Computed values

When SbPo [Fm-3m] is calculated with linear response in PBEsol, the electron-phonon interaction constant λ is 0.77.

When B2 YbAu is calculated with linear response in PBEsol, the electron-phonon interaction constant λ is 0.20.

We ran linear response in PBEsol on TiCu2Zn [Fm-3m] and found that its electron-phonon interaction constant λ is 0.24.

When orthorhombic ZrNbB$_{2}$ [Amm2] is calculated with linear response in PBEsol, the electron-phonon interaction constant λ is 0.30.

When cubic PdBiPo [P2$_{1}$3] is calculated with linear response in PBEsol, the electron-phonon interaction constant λ is 0.42.

When Mg3B4 [Immm] is calculated with linear response in PBEsol, the electron-phonon interaction constant λ is 0.26.

We ran linear response in PBEsol on C14 YMg$_{2}$ [P6$_{3}$/mmc] and found that its electron-phonon interaction constant λ is 0.47.

When cubic La$_{6}$ScTl [Fm$\bar{3}$m] is calculated with linear response in PBEsol, the electron-phonon interaction constant λ is 0.88.